Computed values

r²SCAN gives Ir_{i} migration in B2Nb in P6/mmm, no. 191 (remark: not checked against measurements; the ideal crystal is unstable in this method) a migration energy in the (001) plane of 4.36 eV, an upper-bound activation energy for migration in three dimensions of 4.65 eV, a dissolution energy of Ir at the rate-limiting saddle point (reference: bulk iridium) of 10.66 eV, an energy of the true interstitial relative to the lowest-energy configuration, in which it occupies a host site of 4.25 eV and a direct interstitial hopping barrier (no intermediate substitutional configuration) of 0.18 eV. HSE06 gives S_{i} migration in hexagonal GeO2 (path: the lowest for long-range travel along one line, charge 0) (remark: not checked against measurements) an activation barrier for hopping of 1.19 eV. optB86b-vdW on r2SCAN geometries predicts that vacancy-mediated sodium diffusion in RuTi in Pm-3m, no. 221 (Ti-site substitutional–vacancy pair, vacancy also on the Ti site) (remark: not checked against measurements; an upper bound; activation energies built on it missed their lab check) has a migration barrier in all three dimensions of 2.50 eV and a peak energy of the highest impurity–vacancy exchange step, measured from the most strongly bound impurity–vacancy pair of 1.43 eV. optB86b-vdW on r2SCAN geometries predicts that vacancy-mediated gallium diffusion in Re in P6_3/mmc, no. 194 (Re-site substitutional–vacancy pair, vacancy also on the Re site) (remark: not checked against measurements) has a migration barrier in all three dimensions of 1.77 eV, a peak energy of the highest impurity–vacancy exchange step, measured from the most strongly bound impurity–vacancy pair of 0.97 eV and a vacancy–solute binding energy, positive for attraction of 0.29 eV. r²SCAN gives diffusion of the pair of substitutional Cu and a vacancy on Rh sites along the Σ3 (111)[1-10] symmetric tilt grain boundary in CsCl-type RhAl (remark: not checked against measurements; a path might leave an antisite behind) a migration barrier along [1-10] of 2.12 eV, a migration barrier along [11-2] of 2.12 eV, a lowest activation energy for migration along the boundary minus that in the bulk of -1.41 eV and a migration barrier in the easiest direction minus the bulk's, plus the segregation energy of -2.40 eV. PBEsol predicts that diffusion of the pair of substitutional Zr and a vacancy on Si sites along the (211) twin boundary in C11b WSi2 (remark: not checked against measurements) has a migration barrier along [1-20] of 3.81 eV, a migration barrier along [21-5] of 3.81 eV and a lowest activation energy for migration along the boundary minus that in the bulk of 2.09 eV. r²SCAN predicts that Ni_{i} migration in N6Ta5 in P6_3/mcm, no. 193 (remark: not checked against measurements; the ideal crystal is unstable in this method; may be a little too low, as the path may rely on the cell's periodic images) has a migration energy in the (001) plane of 3.17 eV, an upper-bound activation energy for migration in three dimensions of 6.73 eV and a dissolution energy of Ni at the rate-limiting saddle point (reference: bulk nickel) of 5.74 eV. PBEsol on r2SCAN geometries predicts that Ca_{i} migration in NW in Pm-3m, no. 221 (remark: not checked against measurements) has a migration barrier in all three dimensions of 6.80 eV and a dissolution energy of Ca at the rate-limiting saddle point (reference: bulk calcium) of 7.15 eV.